Rb2AuCl [P4/mmm] was studied in r2SCAN meta-GGA, where its E_form equals -1.25 eV/atom. Within MS1, silicon diselenide [Pa-3, #205] (remark: doubtful: it includes the strain energy of another functional's geometry) is found to have an E_form of 0.13 eV/atom. In the lab, SiSe2 (phase not stated) shows a formation enthalpy of -177.6 kJ/mol (single crystal, 298.15 K, fluorine combustion calorimetry). Y3NiAg2 [P4/mmm, #123] was studied in r2SCAN meta-GGA, where its E_form equals -0.33 eV/atom. Co2WAl [P4/mmm, #123] was studied in MS2 (remark: doubtful: it includes the strain energy of another functional's geometry), where its E_form equals -0.31 eV/atom. CsBeBr3 [Cmc21, #36] was studied in HSE06 hybrid DFT, where its E_form equals -1.56 eV/atom. ordered Sn0.4Si0.6 [R-3m, #166] was studied in r2SCAN meta-GGA, where its E_form equals 0.15 eV/atom. Within HSE06 hybrid DFT, ordered Ti0.5Zr0.5In0.5Ga0.5 [P4mm, #99] (remark: doubtful: it includes the strain energy of another functional's geometry) is found to have an E_form of -0.44 eV/atom. W2InGaO8 [Imm2] was studied in rVV10 (remark: doubtful: it includes the strain energy of another functional's geometry), where its E_form equals -1.98 eV/atom.